{"formula": "monoclinic CeFe2Cl8", "sg": "No. 12", "xc": "r²SCAN+U+rVV10", "average atomic basin volume of cerium from Bader analysis [Å³]": 18.3, "average atomic basin volume of iron from Bader analysis [Å³]": 12.7, "average atomic basin volume of chlorine from Bader analysis [Å³]": 31.7}
{"formula": "FeBO3", "sg": "Pnma", "xc": "r²SCAN+U", "average atomic basin volume of iron from Bader analysis [Å³]": 7.6, "average atomic basin volume of boron from Bader analysis [Å³]": 1.4, "average atomic basin volume of oxygen from Bader analysis [Å³]": 12.5}
{"formula": "monoclinic Y6InSi2Te3", "sg": "No. 12", "xc": "r²SCAN+rVV10", "average atomic basin volume of yttrium from Bader analysis [Å³]": 17.0, "average atomic basin volume of indium from Bader analysis [Å³]": 39.5, "average atomic basin volume of silicon from Bader analysis [Å³]": 36.0, "average atomic basin volume of tellurium from Bader analysis [Å³]": 40.7}
{"formula": "Ti2Fe2RhIrAl2", "sg": "P-4m2", "xc": "r2SCAN meta-GGA", "average atomic basin volume of titanium from Bader analysis [Å³]": 8.7, "average atomic basin volume of iron from Bader analysis [Å³]": 14.7, "average atomic basin volume of rhodium from Bader analysis [Å³]": 22.0, "average atomic basin volume of iridium from Bader analysis [Å³]": 24.8, "average atomic basin volume of aluminum from Bader analysis [Å³]": 5.5}
{"formula": "LiMoFeAl", "sg": "F-43m", "xc": "r2SCAN meta-GGA", "average atomic basin volume of lithium from Bader analysis [Å³]": 2.7, "average atomic basin volume of molybdenum from Bader analysis [Å³]": 18.0, "average atomic basin volume of iron from Bader analysis [Å³]": 20.1, "average atomic basin volume of aluminum from Bader analysis [Å³]": 8.3}
{"formula": "monoclinic Sc6AgGa3", "sg": "No. 11", "xc": "r2SCAN meta-GGA", "average atomic basin volume of scandium from Bader analysis [Å³]": 13.4, "average atomic basin volume of silver from Bader analysis [Å³]": 32.1, "average atomic basin volume of gallium from Bader analysis [Å³]": 29.5}
{"formula": "tetragonal TiCo4Ga3", "sg": "No. 139", "xc": "r2SCAN meta-GGA", "average atomic basin volume of titanium from Bader analysis [Å³]": 9.1, "average atomic basin volume of cobalt from Bader analysis [Å³]": 12.7, "average atomic basin volume of gallium from Bader analysis [Å³]": 12.0}
{"formula": "tetragonal NbRu2Cu", "sg": "No. 123", "xc": "r2SCAN meta-GGA", "average atomic basin volume of niobium from Bader analysis [Å³]": 12.2, "average atomic basin volume of ruthenium from Bader analysis [Å³]": 16.1, "average atomic basin volume of copper from Bader analysis [Å³]": 11.7}
{"formula": "LaRh2Al9", "sg": "P6/mmm", "xc": "r2SCAN meta-GGA", "average atomic basin volume of lanthanum from Bader analysis [Å³]": 26.1, "average atomic basin volume of rhodium from Bader analysis [Å³]": 38.5, "average atomic basin volume of aluminum from Bader analysis [Å³]": 13.1}
{"formula": "hexagonal Ba2PdCuSb2", "sg": "No. 187", "xc": "r²SCAN+rVV10", "average atomic basin volume of barium from Bader analysis [Å³]": 28.0, "average atomic basin volume of palladium from Bader analysis [Å³]": 26.4, "average atomic basin volume of copper from Bader analysis [Å³]": 21.1, "average atomic basin volume of antimony from Bader analysis [Å³]": 36.0}
{"formula": "tetragonal Sr2IrPtN", "sg": "No. 123", "xc": "r2SCAN meta-GGA", "average atomic basin volume of strontium from Bader analysis [Å³]": 17.8, "average atomic basin volume of iridium from Bader analysis [Å³]": 25.4, "average atomic basin volume of platinum from Bader analysis [Å³]": 34.6, "average atomic basin volume of nitrogen from Bader analysis [Å³]": 12.0}
{"formula": "monoclinic CsNaZnH4", "sg": "No. 11", "xc": "r2SCAN meta-GGA", "average atomic basin volume of cesium from Bader analysis [Å³]": 38.3, "average atomic basin volume of sodium from Bader analysis [Å³]": 10.1, "average atomic basin volume of zinc from Bader analysis [Å³]": 16.6, "average atomic basin volume of hydrogen from Bader analysis [Å³]": 13.5}
{"formula": "C16H14N4O", "sg": "P21", "xc": "r²SCAN+rVV10", "average atomic basin volume of carbon from Bader analysis [Å³]": 11.2, "average atomic basin volume of hydrogen from Bader analysis [Å³]": 6.1, "average atomic basin volume of oxygen from Bader analysis [Å³]": 14.4, "average atomic basin volume of nitrogen from Bader analysis [Å³]": 12.1}
{"formula": "monoclinic Pd3PtCu", "sg": "No. 11", "xc": "r2SCAN meta-GGA", "average atomic basin volume of palladium from Bader analysis [Å³]": 14.9, "average atomic basin volume of platinum from Bader analysis [Å³]": 16.6, "average atomic basin volume of copper from Bader analysis [Å³]": 11.1}
{"formula": "RbC4O2N2H3S", "sg": "C2/m", "xc": "r2SCAN meta-GGA", "average atomic basin volume of rubidium from Bader analysis [Å³]": 28.3, "average atomic basin volume of carbon from Bader analysis [Å³]": 7.7, "average atomic basin volume of oxygen from Bader analysis [Å³]": 18.1, "average atomic basin volume of nitrogen from Bader analysis [Å³]": 14.1, "average atomic basin volume of hydrogen from Bader analysis [Å³]": 3.6, "average atomic basin volume of sulfur from Bader analysis [Å³]": 33.9}
{"formula": "Hf2Co3CuAl2", "sg": "P3m1", "xc": "r2SCAN meta-GGA", "average atomic basin volume of hafnium from Bader analysis [Å³]": 13.7, "average atomic basin volume of cobalt from Bader analysis [Å³]": 18.0, "average atomic basin volume of copper from Bader analysis [Å³]": 17.6, "average atomic basin volume of aluminum from Bader analysis [Å³]": 8.8}